Simulation summary

monoclinic Hf2 Se3 Te1 (space group Pm, monoclinic), Sb dopant on a Se site (site 2 of 3), 1 out of 12 by r²SCAN+D3(BJ) → energy of substitution 2.72 eV
tetragonal Au2 Ca1 Mg1 (space group P4/mmm, tetragonal), (110) slab, thickness t = 12.1 Å by rVV10 → workfunction 3.58 eV
monoclinic Cu1 S3 Sc1 Sn1 (space group P2$_{1}$/m, monoclinic), neutral Sn interstitial, 36-atom supercell by HSE06 hybrid DFT (remark: doubtful: the cell, or its vacuum, may be too small for this result) → calculated largest energy gap near the Fermi level 0.604 eV, calculated energy gap between occupied and unoccupied states 0.604 eV
monoclinic Ba6 Ca1 Sr5 (space group C2/m, monoclinic) by GGA-PBEsol (remark: doubtful: it relaxed to a cell whose proportions differ from the given one's by over 8%) → calculated band gap 0.00 eV
Ga2 Ir1 O6, (010) film, film thickness ~10 Å, plane indexed on the ordered lattice, S replacing the outermost O atoms by HSE06 hybrid DFT (remark: doubtful) → calculated band gap 0.41 eV
monoclinic Au2 Ca3 Ga7 (space group C2/m, monoclinic), Hf dopant on a Ca site (16-fold site), 1 out of 9 by GGA-PBEsol → average DOS within approximately ±0.4 eV of the Fermi level 0.351 states/eV per atom
orthorhombic K1 Na1 Nb1 O6 Ta1 (space group Pmmm, orthorhombic) by GGA-PBEsol → V/N 12.4 Å^3/atom
SrCaAu2Sn2 (space group P-3m1) by HSE06 hybrid DFT → calculated band gap 0.00 eV
rhombohedral Hg1 S1 Se1 Zn1 (space group R3m, rhombohedral), (11-20) slab, thickness t = 8.1 Å by r2SCAN meta-GGA → mean nearest-neighbour (NN) spacing 2.394 Å, extent of the slab's atomic coordinates along the surface normal 7.055 Å, minimum nearest-neighbour distance 2.291 Å
rhombohedral Cd1 Se4 Sn3 (space group R-3m, rhombohedral), neutral Se-on-Sn antisite (site 2 of 2), 32-atom supercell by HISS → calculated largest energy gap near the Fermi level 0.389 eV, calculated energy gap between occupied and unoccupied states 0.389 eV
monoclinic Ge1 O4 Ti1 (space group P2$_{1}$/c, monoclinic), (001) slab, thickness t = 7.4 Å by HSE06 hybrid DFT → calculated minimum direct band gap 3.541 eV
tetragonal Ag3 Ir1 Y4 (space group P4/mmm, tetragonal), (110) slab, thickness t = 7.4 Å by r2SCAN meta-GGA → workfunction 3.31 eV
trigonal Co7 Fe1 Ni2 (space group P3m1, trigonal) by r2SCAN meta-GGA → E$_{form}$ -0.01 eV per atom
Ti5Pd (space group Cmmm), (100) surface, 8.7 Å film by HSE06 hybrid DFT (remark: doubtful: it includes the strain energy of another functional's geometry) → E$_{surf}$ 1.88 J/m^2
monoclinic Al1 Co2 Ni1 Pt2 (space group C2/m, monoclinic), (010) slab, thickness t = 7.4 Å by r2SCAN meta-GGA → net magnetic moment μ 0.81 μB per atom
rhombohedral Cl6 Ir1 Li1 Na2 (space group R3, rhombohedral) by r2SCAN meta-GGA → cell length a 6.448 Å, c-axis length 19.74 Å
hexagonal Cu6 Ga1 In1 (space group P-6m2, hexagonal) by HISS → average DOS within approximately ±0.4 eV of the Fermi level 0.226 states/eV per atom
trigonal As2 Ga1 In5 P4 (space group P3m1, trigonal), neutral As-on-P antisite (site 1 of 4), vs. pure elements, 36 atoms/cell by HSE06 hybrid DFT (remark: doubtful: it includes the strain energy of another functional's geometry) → formation energy E$_{f}$ -0.05 eV
monoclinic B5 In2 N7 (space group Cm, monoclinic), Cd dopant on an In site (site 2 of 2), x_Cd = 25% by GGA-PBEsol → calculated energy gap between occupied and unoccupied states 0.000 eV
tetragonal La2 S2 Sc1 Te2 (space group I4/mmm, tetragonal), (100) slab, thickness t = 11.9 Å by HSE06 hybrid DFT → workfunction 2.97 eV
trigonal Hf1 S2 Se8 Sn4 (space group P3m1, trigonal), P dopant on a S site (site 2 of 2), x_P = 12.5% by r²SCAN+D3(BJ) → cell length a 3.792 Å, c-axis length 30.47 Å, mean dopant-site bond length (CN = 3) 2.593 Å, relative change in volume per atom -0.453 %
orthorhombic Co2 La1 Zn5 (space group Immm, orthorhombic) by DFT-LDA → average DOS within approximately ±0.2 eV of the Fermi level 0.577 states/eV per atom
tetragonal Cr1 Hf1 Pt6 (space group P4/mmm, tetragonal), Nb dopant on a Hf site, 1 out of 4 by GGA-PBEsol → cell length a 3.929 Å, c-axis length 7.841 Å, mean dopant-site bond length (CN = 12) 2.769 Å, relative change in volume per atom -0.299 %
CdHgZnSe3 (space group P3m1), Cu substituting for Zn (site 1 of 2), 1 in 6 by r2SCAN meta-GGA → cell length a 4.226 Å, c-axis length 20.84 Å, mean dopant-site bond length (CN = 4) 2.481 Å, relative change in volume per atom -0.712 %
Ga2 S1 Te1, sheet by HSE12s → ionization potential 6.06 eV
tetragonal Mo4 Ta3 Ti1 (space group P4/mmm, tetragonal), neutral Mo-on-Ti antisite, 32-atom supercell by r2SCAN meta-GGA → average DOS within approximately ±0.4 eV of the Fermi level 0.882 states/eV per atom
cubic H1 Hf1 N1 (space group F-43m, cubic), (110) slab, thickness t = 8.7 Å by HSE06 hybrid DFT → extent of the slab's atomic coordinates along the surface normal 7.681 Å, minimum nearest-neighbour distance 1.917 Å
monoclinic P6 Sc5 Zr1 (space group C2/m, monoclinic), (010) slab, thickness t = 16.7 Å by GGA-PBEsol → workfunction 3.98 eV
hexagonal In3 Ir2 Mg3 Pd1 (space group P-62m, hexagonal) by PET-OMat-S (machine-learned potential) → bulk modulus B$_{0}$ 96 GPa
hexagonal Ir3 Mo2 Rh3 (space group P-6m2, hexagonal), Fe dopant on an Ir site, 1 out of 9 by r2SCAN meta-GGA → cell length a 5.469 Å, c-axis length 4.358 Å, mean dopant-site bond length (CN = 12) 2.695 Å, relative change in volume per atom -0.604 %
Hf$_{2}$CSe MAX phase, (11-20) slab, thickness t = 6.8 Å by r2SCAN meta-GGA → mean nearest-neighbour (NN) spacing 2.338 Å, extent of the slab's atomic coordinates along the surface normal 5.915 Å, minimum nearest-neighbour distance 2.198 Å
cubic Ba2 Fe1 O6 Ti1 (space group Fm-3m, cubic) by r2SCAN meta-GGA → cell length a 7.941 Å